DFT results

When near-interface oxygen vacancy in a-HfO2/a-InGa3Zn2O8 (0.7 Å into the amorphous InGa3Zn2O8 from interface 2) is calculated with r²SCAN (remark: one site in one model; shallow levels aren't counted; a lower structure may be missing), the stable charge state across the a-InGa3Zn2O8 band gap is 2 e.